## clean (100) surface of silicon with p(2×2) ordering of buckled dimers, C atom (in C3H8N; bonded to 2 H, N and C) of the adsorbed product of the step Hf(NEtMe)4 → Hf(NEtMe)3* + NEtMe*, surface concentration Γ = 0.85 nm⁻²
HSE06 ΔSCF on r2SCAN+rVV10 geometries results
remark: its lab check passed, but had no case like this; the product may have lower forms
E_B(C 1s) (adsorbate-free surface E_vac = 0, calibrated to one experimental line): 290.41 eV

## dried amorphous SiO2, with strained, exposed Si and 1.4 free OH per nm², C atom (bonded to 3 H and Si; C-Si 1.85 Å) of intact adsorbed SiMe2(NMe2)2, coverage 0.69 per nm²
r2SCAN ΔSCF on r2SCAN+rVV10 geometries results
remark: its lab check passed, but had no case like this; one small patch, and a learned potential made the glass; the surface is metastable, as it has a lower form
E_B(C 1s) (adsorbate-free surface E_vac = 0, calibrated to one experimental line): 290.75 eV